DFT results

GaInAlScO6 [R3, No. 146] by PBEsol → elastic Debye temperature 610.2 K